Calculated properties

- Zn2Ga3AlO8 [R-3m, #166], +3.6% shear, axes [1-100] and [0001]: DFT-r2SCAN (remark: doubtful) harmonic average of the effective mass of holes over crystal directions 1.431 m_e
- Cd2BiSbO6 [R-3, #148]: MACE-MPA-0 (machine-learned potential) heat of formation -1.39 eV per atom
- Cs2ThCl6 [Fm-3m]: PET-OMat-S+D3(BJ) (machine-learned potential) Voigt–Reuss–Hill shear modulus 5.33 GPa, Hill-averaged Young's modulus 13.58 GPa, elastic modulus C11 15.49 GPa, elastic modulus C12 7.31 GPa, elastic modulus C44 6.36 GPa, Poisson's ratio ν_H in the Hill approximation 0.275
- Mg2PbO4 [C2/m, #12]: WC (remark: doubtful: it includes the strain energy of another functional's geometry) heat of formation -1.90 eV per atom